We ran harmonic transition-state theory on r2SCAN+rVV10//rev-vdW-DF2 on the reaction Ru(C6H6)(chd)* → Ru(cyclo[CH2CHCHCHCHCH])(C6H6)* + H* on Ru(0001) precovered with 10.1 H per nm² (1.59 nm² cell, chd: 1,3-cyclohexadiene) (remark: the same calculation in rev-vdW-DF2 missed its lab check on clean surfaces' barriers; the search may have missed a lower arrangement of the layer; any barrier to entering the layer is left out; may be too fast, as any rise to the separated fragments isn't counted) and found that its log10 of the reaction probability per collision from the gas (300 °C, if the layer doesn't block it) is -0.1.
We ran harmonic transition-state theory on RPBE//rev-vdW-DF2 on the reaction H2O* → OH* + H* on Mo(110) precovered with 8.0 O per nm² (1.12 nm² cell) (remark: the barrier may be too high, as the path starts above the reactants' lowest state; any barrier to entering the layer is left out) and found that its log10 of the reaction probability per collision from the gas (300 °C, if the layer doesn't block it) is -7.9.